Computed values

Crystal & Functional & Remark & Result \\
\hline
Os(0001) on MgO(110) (rock salt structure) & r2SCAN+rVV10 with HSE06 band edges & - & n-SBH 3.08 eV \\
Pm-3m MgAg(100) on P3121 GeO2(10-11) & r2SCAN+rVV10 & - & minimum interfacial distance 1.98 Å \\
I41/amd Mo2N(001) on I4/mmm Ba2HfS4(001) & r2SCAN+rVV10 with HSE06 band edges & this method failed a lab check: a barrier's change between two metals on one substrate & n-SBH -0.68 eV; p-SBH 2.30 eV \\
tetragonal TlSe(110) covered by trigonal SrMg2As2(0001) & r2SCAN+rVV10 & - & interface separation energy 0.41 J/m^2; minimum interfacial distance 2.74 Å; interface dipole potential -0.02 eV \\